DFT results

According to TM, V7Rh (#229) has a density of states within about 0.4 eV of the Fermi level of 1.254 states/eV per atom.